First-principles data

- MoReS4 (Cm), sheet, 1 layer: PBE+D3(BJ) cleaving energy 0.58 J m-2
- WMo2S6 (Cm), 2D slab, 1 layer thick: PET-OMat-S+D3(BJ) (machine-learned potential) cleaving energy 0.49 J m-2
- Bi2SbAsSeTe5 (Pm), sheet, 2 layers: PBE+D3(BJ) cleaving energy 0.46 J m-2
- ordered In0.5Ga0.5S (R3m), 2D slab, 2-layer slab: PET-OMAD-S+D3(BJ) (machine-learned potential) cleaving energy 0.48 J m-2
- TiSnSe4 (P2/m), 2D slab, 1 layer thick: PBE (remark: doubtful: it includes the strain energy of another functional's geometry) cleaving energy 0.03 J m-2
- InSbSeTe2 (R3m), 2D slab, 2-layer slab: PBE+D3(BJ) cleaving energy 0.48 J m-2
- Bi2Sb2Se3Te3 (C2/m), 2D slab, 2-layer slab: MACE-MPA-0+D3(BJ) (machine-learned potential) cleaving energy 0.43 J m-2
- α-SnO (P4/nmm), sheet, 4 layers: rev-vdW-DF2 cleaving energy 0.42 J m-2